{"compound": "Pb3 Sr5", "space_group": "I4/mmm", "method": "PBEsol", "remark": "doubtful: the cell and its end members may not have kept one structure", "ΔH_mix from the Fm-3m end members Sr and Pb [meV per atom]": -370.3}